r²SCAN+rVV10 predicts that NaOsH₂Cl₈ in C2/m has a conduction-band effective mass along b of 1.9 m_0 and an electron effective mass me* along the a direction of 9.7 m_0. r²SCAN+rVV10 predicts that Ba₆Sb₂PN in P2₁/c has a conduction-band effective mass along b of 0.55 m_0, an electron effective mass me* at 7° from the (001) normal of 0.68 m_0 and an effective electron mass at 7° to the a direction of 1.4 m_0.